Calculated properties

a near-interface Al-O bond (regular, non-defective) in the Al2O3/In0.5Ga0.5As(110) stack (1.8 Å into the amorphous Al2O3 from interface 1, the upper (110) face of In0.5Ga0.5As against Al2O3, total charge 0, reaction: Al-O + H2 → Al-H + H-O) was studied in RPBE + transition-state theory with a kT/h prefactor (remark: one path at one site in one model; may include a change elsewhere in the stack; no saddle lies above both ends; not checked against measurements), where its common logarithm of the forward rate coefficient in s⁻¹, with zero-point correction, at 125 °C equals 0.5 and its common logarithm of the forward rate coefficient in s⁻¹, with zero-point correction, at 400 °C equals 5.8.
Within ωB97X-D3(BJ), the gas-phase reaction BH(CH3)2 + H2 → BH2CH3 + CH4 is found to have a R_B–C (reacting bond in reactant 1) of 1.57 angstrom, a Mayer bond order in reactant 1 of the B–C bond involved in the reaction of 1.17, a Hirshfeld charge q_B in reactant 1 of 0.19 e, a length of the reacting H–H bond in the second reactant of 0.76 angstrom and a MBO of the reacting H–H bond in reactant 2 of 1.00.
the fragmentation of adsorbed Si3H8 into adsorbed SiH3SiHSiH3 and one hydrogen adatom on the Si-terminated (111) face of C54 TiSi2 precovered with fluorine at an areal density of 15.4 atoms/nm² (1.36 nm² of surface per periodic cell) was studied in optB88-vdW//rev-vdW-DF2 (remark: the same calculation in rev-vdW-DF2 missed its lab check on clean surfaces' barriers; the layer has a lower arrangement that the search missed; the surface itself rearranges; counts from the reactant's rearranged layer; the top may be too high, as its layer is in a higher form than the reactant's; may include a further rebuilding of the surface; it binds differently on the clean surface; the clean surface's value is doubtful), where its TS energy shift, covered minus clean surface, gas-referenced equals 2.53 eV.
The reaction O-SiMe3* + Zr(NMe2)4 → O-Zr(NMe2)3* + SiMe3(NMe2) (inhibitor's displacement; following O-H* + SiMe3(NMe2) → O-SiMe3* + HNMe2; the grafted Si is bonded to one O of the surface) on α-cristobalite SiO2(101) with single silanols (one OH per surface Si) at 4.9 per nm² (cell cross-section 1.63 nm² parallel to the surface) was studied in RPBE//r2SCAN+rVV10 (remark: not checked against measurements; a barrierless path may exist; other bonds change too; the saddle may be that of another motion), where its barrier for the back reaction of the adsorbed products equals 2.39 eV.
Within r2SCAN+rVV10, wurtzite AlN with As on 2.08% of the anion sites (stress-free, Al48N47As cell) (remark: not checked against measurements) is found to have a lattice constant a of 3.122 angstrom and a lattice constant c of 5.003 angstrom.
An O atom (neighbours In at 2.05 Å (which has 5 O), In at 2.09 Å (6 O), In at 2.19 Å (6 O); 2.94 Å from the defect) at an O vacancy (charge 0; the missing O was bonded to 1 In, 2 Ga and 1 Zn; nearest metals Ga at 1.6 Å, Ga at 1.6 Å, In at 2.2 Å, Zn at 2.4 Å and In at 3.7 Å) in amorphous phase of In-Ga-Zn-O with 2:1:1 cation stoichiometry (smeared by 1 eV, energy axis anchored to the peak position measured for ZnO) was studied in LAK with a full core hole on r2SCAN geometries (remark: such values missed their lab check; a learned potential made the glass), where its O K-edge onset energy (σ = 0.25 Mb) equals 530.89 eV, its intensity-weighted mean energy of the O K-edge absorption (528–548 eV) equals 538.15 eV, its energy position of peak 1 of 2 in the O K-edge X-ray absorption near-edge structure equals 533.1 eV and its O K-edge XAS peak position (peak 2 of 2) equals 538.3 eV.
Within r2SCAN on r2SCAN+rVV10 geometries, a Cl atom (bonded to Nb; Cl-Nb 2.27 Å) of intact adsorbed NbCl5 on Si(100)-(2×1):H,OH with one of each on every dimer and all OH along the same edge of the row (coverage 0.85 × 10¹⁴ cm⁻²) (remark: the surface is metastable, as it has a lower form; less sure, as electrons probably drifted into a level that the hole pulls down) is found to have a QTAIM charge of Cl in the presence of the core hole, including the hole's charge of 0.10 e and a Bader electrons gained by the adsorbate upon core-hole creation (overestimates the charge transfer) of 0.35.
Within DFT-LDA, anatase-type TiO2 with Ti-site co-doping by 1 Sc and 1 V per 16 formula units (space group P1, fully optimized lattice, most stable atomic arrangement found, axes referred to ideal anatase with a ≤ b) (remark: the same calculation in r2SCAN+rVV10 missed its lab check; the cell is polar, so this may be a frozen ferroelectric's response) is found to have a relative weight of the soft mode in the phonon part of the permittivity (E ∥ c) of 0.31.